compound; case; functional; remark; (0/2-) charge transition level below the CBM [eV]; (0/-) charge transition level below the CBM [eV]; (-/2-) charge transition level below the CBM [eV]
amorphous InGaZnO4 containing one interstitial O2 molecule; at a site beside a void where it rests at charge 0 as a triplet O2 molecule, with O bonded to Zn at 2.47 Å, and O bonded to In at 2.52 Å, In at 2.59 Å; HISS; "a learned potential made the glass; not checked against measurements, and a related check on crystals missed; one site in one model"; 1.26; 1.35; 1.16